DFT results

formula	space group	system	expt.	method	result
gallium(III) fluoride	R-3c, #167	on the lattice of AlF3	unstrained GaF3 (R-3c): band gap 9.8 eV	TASK	theoretical electronic band gap 7.69 eV
Ga7N3As3Sb	R3m	-	-	LDA	atomic volume 17.9 A^3/atom
W2SeTe3	P3m1, #156	at 4.5 GPa	-	PBE+D3(BJ)	a 3.383 Å; unit-cell edge length c 13.04 Å; crystal density 10.66 g/cm^3; mean nearest-neighbour (NN) spacing 2.644 Å; shortest W nearest-neighbour distance 2.537 Å; distance from tungsten to the furthest atom in its first coordination sphere 2.705 Å
CsKO	F-43m, #216	+1.6% biaxial strain in the (111) plane	-	PBE+D3(BJ)	atomic volume 25.8 A^3/atom